Simulation summary

r2SCAN+U, with HSE06's ε∞ gives LaGdCuTiO$_{6}$ (P2$_{1}$) a low-frequency dielectric constant of 41.8. r2SCAN predicts that Al$_{4}$Ge$_{2}$SiBS$_{4}$ (P3m1) (spin-orbit: if heavy) has a logarithmically averaged phonon energy ħω_log of 17.5 meV and a product λ⟨ω²⟩ of EPC constant and mean square phonon frequency in r2SCAN, with any SOC correction of 314 meV². r2SCAN predicts that Li$_{3}$BO (R$\bar{3}$m) has a bulk modulus B of 44 GPa. r2SCAN predicts that La$_{4}$Se$_{4}$I (I4/m) has a bulk modulus B of 49 GPa. HSE06 predicts that AgHgAl$_{2}$SbTe$_{3}$ (Pmm2) has a theoretical bandgap energy of 0.70 eV. r2SCAN+U gives o-lutetium manganite a magnetic moment of 0.80 Bohr magnetons per atom. HSE06 gives Sb2TeSe2 (P-3m1) a theoretical bandgap energy of 0.80 eV. r2SCAN predicts that rock-salt TiN (Fm-3m) has a r2SCAN electron-phonon resistivity at 300 K in the lowest-resistivity direction, including any SOC correction of 16.48 uOhm cm. rev-vdW-DF2 gives NaOCN (sodium cyanate) (R3m) a magnetic moment of 0.00 Bohr magnetons per atom. r2SCAN gives CuAu$_{2}$TaTe$_{4}$ (copper gold tantalum telluride) (P$\bar{4}$2c) a bulk modulus B of 31 GPa. r2SCAN gives Tl4PbBi3 (P3m1) a magnetic moment of 0.00 Bohr magnetons per atom. r2SCAN+rVV10 gives the (11$\bar{2}$1) facet of InGe$_{2}$O$_{6}$ (P$\bar{3}$1m) (remark: may be polar) a specific surface energy of 1.26 J m-2.